First-principles data

Calculations on PtSe2 on MoO3 with HSE06 with r2SCAN's spin-orbit shift (remark: unreliable, as it has next to no gap) yield a calculated energy gap of MoO3 of 3.04 eV and a calculated energy gap of PtSe2 of 1.74 eV.

With HSE06 with r2SCAN's spin-orbit shift, we obtain for PbO on MoSi2N4 a calculated energy gap of MoSi2N4 of 2.40 eV and a calculated energy gap of PbO of 3.56 eV.

With HSE06 with r2SCAN's spin-orbit shift, we obtain for GaSe on BiI3 a calculated energy gap of BiI3 of 2.16 eV and a calculated energy gap of GaSe of 2.98 eV.

With HSE06 with r2SCAN's spin-orbit shift, we obtain for PbBi2Te4 on In2Se3-tet a calculated energy gap of In2Se3-tet of 1.50 eV.

With HSE06 with r2SCAN's spin-orbit shift, we obtain for WTe2 on WSeTe a calculated energy gap of WSeTe of 1.49 eV and a calculated energy gap of WTe2 of 1.14 eV.

With HSE06 with r2SCAN's spin-orbit shift, we obtain for a MoSSe/Mo0.25W0.75S2 heterobilayer a calculated energy gap of Mo0.25W0.75S2 of 2.05 eV and a calculated energy gap of MoSSe of 1.94 eV.

With HSE06 with r2SCAN's spin-orbit shift, we obtain for WSeTe on BiI3 (remark: unreliable, as it has next to no gap) a calculated energy gap of BiI3 of 2.16 eV and a calculated energy gap of WSeTe of 1.49 eV.

Calculations on a magnesium chloride/MoSi2N4 heterobilayer with HSE06 with r2SCAN's spin-orbit shift yield a calculated energy gap of MoSi2N4 of 2.40 eV and a calculated energy gap of MgCl2 of 7.44 eV.